Q: What does DFT-r2SCAN give for a Zn atom (bonded to 3 O and 1 H; to 4 O without the defect; 1.78 Å from the defect) at an O vacancy holding one H (charge +1; as H on metal; the missing O was bonded to 1 Ga and 3 Zn; nearest metals Ga at 1.9 Å, Zn at 2.1 Å, Zn at 2.7 Å, Zn at 3.3 Å and Zn at 3.4 Å) in low-density a-InGaZnO₄ (ρ = 5.53 g/cm³) (remark: not checked against measurements; a learned potential made the glass; without the cell's charged background, about 0.2 eV higher per unit of positive charge; with the core hole its sign may differ)?
A: The initial-state Zn 1s binding-energy shift (relative to its element's mean in the defect-free film) is 0.94 eV and the initial-state Zn 1s binding-energy shift (relative to the same atom without the defect) is 0.49 eV.